DFT results

With RPBE, we obtain for a Si dangling bond (backed by three Si, a centre of the Pb family) near the interface of SiO2 on Si0.75Ge0.25(110) coherently strained to Si (0.7 Å into the Si0.75Ge0.25 from interface 2, total charge 0, reaction: Si• + H2 → Si-H + H) (remark: one path at one site in one model; the released atom ends up bonded, not free; the same calculation in HSE06 missed its lab check) an Ea (forward) of 0.90 eV, a backward barrier of 0.64 eV and a reaction energy, ΔE of 0.26 eV.

With HSE06 (partly with r²SCAN force constants) + T-matrix and Boltzmann transport, we obtain for substitutional germanium on the aluminum site in AlN (q = +1, defect density 1×10²⁰ cm⁻³, without phonon-carrier scattering) (remark: the same calculation in r2SCAN missed its lab check on dopants that give free carriers) an average inverse relaxation time for phonon-defect scattering at 2 THz (mass term only) of 0.39 ns⁻¹, an average inverse relaxation time for phonon-defect scattering at 3 THz (mass term only) of 2.6 ns⁻¹, an average inverse relaxation time for phonon-defect scattering at 4 THz (mass term only) of 13 ns⁻¹, an average inverse relaxation time for phonon-defect scattering at 6 THz (mass term only) of 160 ns⁻¹, an average inverse relaxation time for phonon-defect scattering at 8 THz (mass term only) of 59 ns⁻¹ and an average inverse relaxation time for phonon-defect scattering at 12 THz (mass term only) of 55 ns⁻¹.

With scalar-relativistic r²SCAN, we obtain for the oxygen–arsenic neutral-atom pair in isolation (spin treatment: unrestricted, state: lowest found) a net unpaired electron count at an internuclear distance of 0.45 Å of 3, a net unpaired electron count at an internuclear distance of 0.5 Å of 3, a net unpaired electron count at an internuclear distance of 0.6 Å of 1, a net unpaired electron count at an internuclear distance of 0.7 Å of 3, a net unpaired electron count at an internuclear distance of 0.8 Å of 1 and a net unpaired electron count at an internuclear distance of 0.9 Å of 1.

With HSE06, we obtain for a nickel interstitial defect in monoclinic HfO2 (space group P21/c, No. 14) (charge +3, spin 1/2, about C1 symmetry, nucleus: O with 1 Ni at 1.83 Å and 3 Hf at 2.19 to 2.28 Å, 1.83 Å from the atom with the most spin) a Fermi contact hyperfine coupling a_iso of ¹⁷O of -3.85 MHz, a ¹⁷O dipolar hyperfine coupling T (A∥ = a_iso + 2T) of 3.28 MHz, a ¹⁷O quadrupole coupling constant of -6.26 MHz, an EFG asymmetry parameter η of 0.52, a Voronoi spin population of the atom of -0.029 electrons and a l = 1 component of the spin population in the atom's PAW sphere of -0.027 electrons.

With ωB97M-V//PBE0-D3(BJ), we obtain for the gas-phase reaction Al(Me-amd)I2 → Al(CH3)I2 + CH3NCNCH3 (Me-amd: N,N'-dimethylacetamidinate) (remark: this method missed its lab check on main-group barriers; the saddle lies below the separated products; a bond opens before this saddle, over an unknown barrier) an enthalpy of activation at 298 K for a single step of 257.9 kJ/mol.

Calculations on the reaction [C5H7O2]* + RuCpEt(CO)2 → [C5H7O2]Ru(C5H5)Et(CO)* + CO (RuCpEt(CO)2 = dicarbonyl(cyclopentadienyl)(ethyl)ruthenium) at a full inhibitor layer of acetylacetone (enol) (bound by Hacac + NH2* → C5H7O2* + NH3; 3.4 per nm²), less one molecule per cell, on amorphous Si3N4 surface with 4.3 NH2 nm⁻² and 4.3 NH nm⁻² (supercell area of 1.16 nm²) with HSE06-D3(BJ)//r²SCAN+rVV10 (remark: not checked against measurements; an unconfirmed saddle; its edge-sharing tetrahedra may be unusually reactive; one patch of a glass that a learned potential made; the slab has a lower form) yield a transition-state energy relative to the separated reactants of 1.61 eV and an Ea from the adsorbed state of 2.40 eV.

Calculations on the perovskite polymorph of BaSnO3 ((001) film, -3% epitaxial strain, I4/mcm structure, pseudocubic cell with a ≤ b) with PBEsol on r²SCAN+rVV10 geometries (remark: not checked against measurements) yield an avg. Ba Born effective charge (BEC, aa component) of 2.79 e, an avg. Ba Born effective charge (BEC, bb component) of 2.79 e, a mean barium Born dynamical charge along c of 2.81 e, an avg. Sn Born effective charge (BEC, aa component) of 4.35 e, an avg. Sn Born effective charge (BEC, bb component) of 4.35 e and a mean tin Born dynamical charge along c of 4.49 e.

Calculations on interstitial H in amorphous Ga-Zn oxide (Ga:Zn = 2:1) (168-atom sample no. 7, Fermi level at the conduction band minimum, against ½H2) with DD-PBE0 (remark: a learned potential made the glass; not checked against measurements) yield a defect formation energy at the lowest-energy site, q = +1 of 0.18 eV and a formation energy at the most stable site in charge state -1 (hydride only at charge -1) of -0.45 eV.

With ωB97M-V//ωB97X-D3(BJ), we obtain for gaseous RuCp(SiH3)(CO)2 (name: dicarbonyl(cyclopentadienyl)(silyl)ruthenium) (remark: not checked against measurements) a vertical ionization potential of 8.38 eV, an adiabatic ionization potential of 7.78 eV, an adiabatic electron affinity (EA_a) of 0.23 eV and an anion vertical detachment energy of 1.37 eV.

With r²SCAN+rVV10, we obtain for monoclinic (P21/c) ZrO2 with Al on 12.5% of the cation sites and Ta on 12.5% of the cation sites (stress-free, one quasi-random Zr24Al4Ta4O64 cell) (remark: not checked against measurements) a relative energy (polar Pca2_1 phase = 0) of -43.1 meV per formula unit.

Calculations on a full inhibitor layer of aniline (bound by aniline + OH* → C6H6N* + H2O) on a-SiO2 with an OH site density of 4.1 sites/nm² (surface cell area 1.45 nm², 3.4 molecules nm⁻²) with r²SCAN+rVV10 (remark: one patch of a glass that a learned potential made; the full layer is unfavourable at 200 °C and 100 Pa; the slab has a lower form; this layer may not form) yield a mean nitrogen-silicon bond length to the surface of 1.70 Å, a mean qB of the largest adsorbed fragment of each molecule of -0.78 e and a difference in cell dipole moment, inhibited minus uninhibited surface (positive if its positive end points outward) of 0.44 e Å.

Calculations on a complex of substitutional bismuth and a carbon interstitial defect in Si (charge +1, Cs symmetry, local vibrational mode: the 2nd highest of 3, mainly a stretch of Si-C) with HSE06 at r²SCAN's lattice yield an ω_harm (64-site cell, 1 k-point) of 962 1/cm.

With r²SCAN+rVV10 on r²SCAN geometries, we obtain for amorphous silicon oxycarbide with 9% C and without H, containing one interstitial Zn atom (charge state 0, averaged over the lowest-energy site in each cell) (remark: not checked against measurements; the glass is a bond-switching model) an E_sol vs. bulk Zn of 0.95 eV and an E_sol (ref. free Zn atom) of -0.74 eV.

Calculations on gaseous SiH2(nPr) (name: dihydrido(propyl)silicon) with ωB97X-D3(BJ) yield a zero-point energy EZP of 2.991 eV.

With r2SCAN, we obtain for a Zn atom (bonded to 4 O; to 5 O without the defect; 2.49 Å from the defect) at an O vacancy (charge 0; the missing O was bonded to 2 In, 1 Ga and 1 Zn; nearest metals Ga at 2.0 Å, Zn at 2.5 Å, In at 2.6 Å, In at 2.9 Å and Zn at 3.3 Å) in low-density a-InGaZnO4 model with ρ = 4.75 g·cm⁻³ (remark: not checked against measurements; a learned potential made the glass; with the core hole its sign may differ) an initial-state Zn 1s core-level binding energy shift relative to the Zn average in the defect-free film of 0.50 eV and an initial-state Zn 1s core-level binding energy shift relative to the same atom in the defect-free structure of 0.44 eV.

Calculations on a C atom (in C2F3O2; bonded to 3 F and C) of the adsorbed product of the step OH* + CF3COOH → O2CCF3* + H2O on hydroxylated wurtzite ZnO(0001), with 5.6 bridging OH per nm² (coverage 0.92 per nm²) with HSE06 ΔSCF on r²SCAN+rVV10 geometries (remark: its lab check passed, but had no case like this; the slab has an unscreened polarization field; the slab's own field lowers the top's lines by roughly 0.2 eV against the substrate's; the product may have lower forms; less sure, as electrons probably drifted into a level that the hole pulls down) yield a C 1s core-level binding energy (CLBE, from the surface's pre-adsorption vacuum level, aligned to one measured peak) of 296.41 eV.